Simulation summary

tin dioxide (P6322) by SevenNet-0 (machine-learned potential) → E_f -1.31 eV per atom [lab value: SnO2 (tetragonal, P42/mnm): formation enthalpy = -580.7 kJ/mol (298 K)]
Ba6ScPbO2 (Fm-3m) by vdW-DF → E_f -1.23 eV per atom